Formula  Space group  Theory  Result
γ-Fe2WO6  -  r2SCAN+U+rVV10  bulk modulus B0 211 GPa
tetragonal CoGa3  P4_2/mnm  r2SCAN meta-GGA  calculated density 7.28 g/cm3; energy relative to competing phases -31 meV per atom; cohesion energy 3.50 eV per atom; density of states at the Fermi level 0.20 per eV per atom